Q: What does r²SCAN give for hexagonal Rh2Zn4GeSi [P-6m2]?
A: The electric field gradient (EFG) V_zz at germanium nuclei is 19.9 ×10²¹ V/m², the quadrupole asymmetry parameter for germanium is 0.00, the abs(C_Q) for Ge is 94.4 MHz, the highest Ge NQR frequency is 15.7 MHz, the electric field gradient (EFG) V_zz at silicon nuclei is 7.57 ×10²¹ V/m² and the quadrupole asymmetry parameter for silicon is 0.00.

Q: What does r²SCAN give for cubic calcium fluorosilicate (CaSiF6) [Fm-3m]?
A: The electron effective mass is 0.64 m_0.

Q: What does r²SCAN give for tetragonal intermetallic Ti2Ir2Sn [P4/mbm] (remark: metallic, and in good metals electrons carry most of the heat)?
A: The ratio of bulk modulus to shear modulus is 2.60, the longitudinal elastic wave velocity (v_l) is 4.91 km s⁻¹, the transverse sound velocity is 2.48 km s⁻¹, the Debye sound velocity v_D is 2.78 km s⁻¹, the Debye characteristic temperature is 324 K and the minimum phonon thermal conductivity is 0.84 W/(m·K).

Task: estimate the r²SCAN result for Na2Be2Si3O9 [Pnma].
Answer: conduction-band density-of-states effective mass 0.51 m_0, effective conduction band density of states (300 K) 9.3e+18 cm⁻³, energy separation between the two lowest conduction bands 1.03 eV, m_h* 4.6 m_0, density-of-states mass m_d* for holes 4.1 m_0 and effective valence band density of states (300 K) 2.1e+20 cm⁻³

Task: estimate the r²SCAN result for tetragonal LaIr2B2C [I4/mmm].
Answer: worst-axis ρ_0λ 17.9 ×10⁻¹⁶ Ω m²

Q: What does r2SCAN+rVV10 give for SrLa2GaN [P4/mmm]?
A: The real part ε_1 of the complex permittivity for 633 nm light is 1.8 and the imaginary part of the dielectric constant at a wavelength of 633 nm is 19.

Task: estimate the r²SCAN result for orthorhombic intermetallic LaZrCo10 [Pmmm].
Answer: formation energy per atom 0.0 eV/atom

Q: What does r²SCAN give for orthorhombic CaRu2Ge2 (calcium ruthenium germanide) [Fddd]?
A: The average QTAIM atomic volume of Ca is 14.6 Å^3, the average QTAIM atomic volume of Ru is 22.1 Å^3 and the average QTAIM atomic volume of Ge is 19.2 Å^3.